Sn3S2Se4 (C2/m) / PBE+D3(BJ) / crystallographic density Dx 5.514 g/cm³ / average nearest-neighbour interatomic distance 2.651 angstrom / cell length a 13.58 angstrom / lattice constant b 3.787 angstrom / lattice constant c 8.876 angstrom / conventional-cell β 103.7 deg
double perovskite Ba2ScNbO6 (Fm-3m), +0.8% isotropic strain within the (001) plane / PBEsol / crystallographic density Dx 6.077 g/cm³ / average nearest-neighbour interatomic distance 2.186 angstrom / shortest Sc–neighbor distance in the first coordination shell 2.091 angstrom / distance from Sc to its farthest first-shell neighbor 2.126 angstrom / εzz (z normal to the (001) plane) -0.463 %
MoWO5 (Cmcm) / PBEsol / crystallographic density Dx 4.847 g/cm³ / average nearest-neighbour interatomic distance 1.865 angstrom / cell length a 7.394 angstrom / lattice constant b 9.044 angstrom / lattice constant c 7.373 angstrom
FeNiTi2O6 (R3) / PBE / crystallographic density Dx 4.887 g/cm³ / average nearest-neighbour interatomic distance 1.929 angstrom / cell length a 5.090 angstrom / lattice constant c 13.91 angstrom / mean distance between the iron site and the 6 closest atoms 2.099 angstrom
MnFePtNi5 (Imma) / PBE / crystallographic density Dx 10.40 g/cm³ / average nearest-neighbour interatomic distance 2.508 angstrom / cell length a 7.235 angstrom / lattice constant b 7.273 angstrom / lattice constant c 7.277 angstrom
InBAsSb (Pmm2) / PBE / crystallographic density Dx 5.756 g/cm³ / average nearest-neighbour interatomic distance 2.441 angstrom / cell length a 3.379 angstrom / lattice constant b 3.587 angstrom / lattice constant c 15.35 angstrom / mean distance between the boron site and the 4 closest atoms 2.139 angstrom
WPb2 (P6_222) / PBEsol / crystallographic density Dx 15.29 g/cm³ / average nearest-neighbour interatomic distance 2.958 angstrom / cell length a 5.458 angstrom / lattice constant c 7.553 angstrom / mean distance between the lead site and the 10 closest atoms 3.082 angstrom
Ba2SrSn3O9 (P4/mmm) / PBE / crystallographic density Dx 6.622 g/cm³ / average nearest-neighbour interatomic distance 2.246 angstrom / cell length a 4.162 angstrom / average distance from the Sn site to the atoms in its nearest-neighbour shell 2.079 angstrom
rock-salt VN (Fm-3m) / PBE / crystallographic density Dx 6.169 g/cm³ / average nearest-neighbour interatomic distance 2.060 angstrom / cell length a 4.120 angstrom / mean distance between the vanadium site and the 6 closest atoms 2.060 angstrom [experimental value: density 6.13 g/cm³ (298 K), a = 4.14 Å (cF8)]
ordered GaP0.5As0.5 (P-4m2) / PBEsol / crystallographic density Dx 4.773 g/cm³ / average nearest-neighbour interatomic distance 2.395 angstrom / cell length a 3.924 angstrom / lattice constant c 11.09 angstrom / mean distance between the gallium site and the 4 closest atoms 2.402 angstrom
CrWHfN3 (P3m1) / PBEsol (remark: not the ground state) / crystallographic density Dx 12.72 g/cm³ / average nearest-neighbour interatomic distance 2.119 angstrom / cell length a 3.052 angstrom / lattice constant c 7.385 angstrom / mean distance between the tungsten site and the 6 closest atoms 2.168 angstrom
TaTe2 (R-3m) / PBE+D3(BJ) / crystallographic density Dx 9.335 g/cm³ / average nearest-neighbour interatomic distance 2.789 angstrom / cell length a 3.616 angstrom / lattice constant c 20.56 angstrom / mean distance between the tellurium site and the 3 closest atoms 2.789 angstrom [experimental value: density 9.4 g/cm³ (rhombohedral)]
ordered SnS0.5Se0.5 (P4/mmm) / PBE / crystallographic density Dx 5.465 g/cm³ / average nearest-neighbour interatomic distance 2.980 angstrom / cell length a 4.214 angstrom / lattice constant c 5.962 angstrom / mean distance between the tin site and the 6 closest atoms 2.980 angstrom
InBN2 (P-6m2) / rev-vdW-DF2 / crystallographic density Dx 5.278 g/cm³ / average nearest-neighbour interatomic distance 1.895 angstrom / cell length a 3.282 angstrom / mean distance between the indium site and the 3 closest atoms 1.895 angstrom
La2Lu2N3F3 (Pm) / r2SCAN / crystallographic density Dx 7.655 g/cm³ / average nearest-neighbour interatomic distance 2.304 angstrom / cell length a 6.054 angstrom / lattice constant b 3.708 angstrom / lattice constant c 7.030 angstrom / conventional-cell β 92.34 deg
ordered In0.4Ga0.4Al0.2As (C2) / PBEsol / crystallographic density Dx 5.155 g/cm³ / average nearest-neighbour interatomic distance 2.497 angstrom / cell length a 5.827 angstrom / lattice constant b 29.25 angstrom / lattice constant c 5.826 angstrom / conventional-cell β 90.05 deg